First-principles data

At the HSE06 (partly with r²SCAN force constants) + T-matrix and Boltzmann transport level, a B interstitial in cubic gallium arsenide (charge state +1, free-carrier scattering neglected, defect concentration 1 × 10²⁰ cm⁻³) (remark: the same calculation in r2SCAN missed its lab check on dopants that give free carriers; the defect's scattering is probably a little low; from a small supercell, whose images affect the defect strongly) shows a lattice thermal conductivity at 300 K with defect scattering from force-constant changes only (defect mass neglected) of 23.8 W m⁻¹ K⁻¹. At the HSE06 (partly with r²SCAN force constants) + T-matrix and Boltzmann transport level, F incorporated on the N sublattice in wurtzite gallium nitride (direction-averaged, q = +2, n_def = 1e20 cm⁻³, carrier-phonon scattering not included) (remark: the same calculation in r2SCAN missed its lab check on dopants that give free carriers; the defect's scattering is probably a little low) shows a lattice thermal conductivity κL at 300 K including only the force-constant perturbation of the defect of 119 W m⁻¹ K⁻¹. At the HSE06 (partly with r²SCAN force constants) + T-matrix and Boltzmann transport level, P incorporated on the Si sublattice in zinc blende GeSi (space group F-43m) (ordered structure, +1 charge state, electron-phonon scattering neglected) (remark: the same calculation in r2SCAN missed its lab check on dopants that give free carriers; the real, disordered material conducts heat much less well) shows a lattice contribution to the thermal conductivity at 300 K with 1 × 10¹⁷ defects per cm³ of 133 W m⁻¹ K⁻¹, a kL (300 K, defect conc. 1e18 cm⁻³) of 133 W m⁻¹ K⁻¹, a kL (300 K, defect conc. 1e19 cm⁻³) of 131 W m⁻¹ K⁻¹, a lattice heat conductivity for 1 × 10²⁰ defects per cubic centimetre at 300 K of 121 W m⁻¹ K⁻¹ and a phonon thermal conductivity at 300 K and a defect density of 1 × 10²¹ cm⁻³ of 79.8 W m⁻¹ K⁻¹. According to PBEsol (partly with r²SCAN force constants) + T-matrix and Boltzmann transport, Ca incorporated on the In sublattice in ZnInGaO4 (indium gallium zinc oxide) (space group R3m) (ordered structure, charge state -1, phonon-carrier scattering neglected, directionally averaged) (remark: the same calculation in r2SCAN missed its lab check on dopants that give free carriers; the defect's scattering is probably a little low; the real, disordered material conducts heat much less well) has a lattice contribution to the thermal conductivity at 300 K with 1 × 10¹⁷ defects per cm³ of 23.2 W m⁻¹ K⁻¹, a kL (300 K, defect conc. 1e18 cm⁻³) of 23.2 W m⁻¹ K⁻¹, a kL (300 K, defect conc. 1e19 cm⁻³) of 23.0 W m⁻¹ K⁻¹, a lattice heat conductivity for 1 × 10²⁰ defects per cubic centimetre at 300 K of 21.6 W m⁻¹ K⁻¹ and a phonon thermal conductivity at 300 K and a defect density of 1 × 10²¹ cm⁻³ of 15.3 W m⁻¹ K⁻¹. According to r²SCAN + T-matrix and Boltzmann transport, a N interstitial in 4H-silicon carbide (4H polytype, neutral, 1 unpaired electron, 1e20 defects/cm³) (remark: this method missed its lab check; leaves out scattering by the defect's spin or reorientation) has an in-plane (⊥ c) lattice thermal conductivity at 300 K of 248 W m⁻¹ K⁻¹ and a lattice thermal conductivity along the c axis at 300 K of 209 W m⁻¹ K⁻¹. According to r²SCAN + T-matrix and Boltzmann transport, the phosphorus monovacancy (V_P) in zinc blende aluminum phosphide (q = +3, without phonon-carrier scattering) (remark: this method missed its lab check on dopants that give free carriers; the defect's scattering is probably a little low; a lower structure may have been missed; this charge state may not be the stable one) has a lattice contribution to the thermal conductivity at 300 K with 1 × 10¹⁷ defects per cm³ of 105 W m⁻¹ K⁻¹, a kL (300 K, defect conc. 1e18 cm⁻³) of 102 W m⁻¹ K⁻¹, a kL (300 K, defect conc. 1e19 cm⁻³) of 81.4 W m⁻¹ K⁻¹, a lattice heat conductivity for 1 × 10²⁰ defects per cubic centimetre at 300 K of 36.3 W m⁻¹ K⁻¹ and a phonon thermal conductivity at 300 K and a defect density of 1 × 10²¹ cm⁻³ of 11.6 W m⁻¹ K⁻¹. According to HSE06 (partly with r²SCAN force constants) + T-matrix and Boltzmann transport, K incorporated on the Al sublattice in α-aluminum oxide (charge state -2, off-center K, phonon-carrier scattering neglected, directionally averaged) (remark: the same calculation in r2SCAN missed its lab check on dopants that give free carriers; the defect's scattering is probably a little low) has a lattice contribution to the thermal conductivity at 300 K with 1 × 10¹⁷ defects per cm³ of 37.3 W m⁻¹ K⁻¹, a kL (300 K, defect conc. 1e18 cm⁻³) of 37.2 W m⁻¹ K⁻¹, a kL (300 K, defect conc. 1e19 cm⁻³) of 35.8 W m⁻¹ K⁻¹, a lattice heat conductivity for 1 × 10²⁰ defects per cubic centimetre at 300 K of 28.2 W m⁻¹ K⁻¹ and a phonon thermal conductivity at 300 K and a defect density of 1 × 10²¹ cm⁻³ of 14.8 W m⁻¹ K⁻¹. At the HSE06 (partly with r²SCAN force constants) + T-matrix and Boltzmann transport level, Al on Mg's site in MgO (space group Fm-3m) (charge +1, no free-carrier scattering, 1e20 defects/cm³) (remark: the same calculation in r2SCAN missed its lab check on dopants that give free carriers; the defect's scattering is probably a little low) shows a lattice thermal conductivity (T = 300 K, boundary mean free path Λb = 20 nm) of 18.4 W m⁻¹ K⁻¹, a lattice thermal conductivity (T = 300 K, boundary mean free path Λb = 100 nm) of 30.1 W m⁻¹ K⁻¹ and a lattice thermal conductivity (T = 300 K, boundary mean free path Λb = 1000 nm) of 41.2 W m⁻¹ K⁻¹.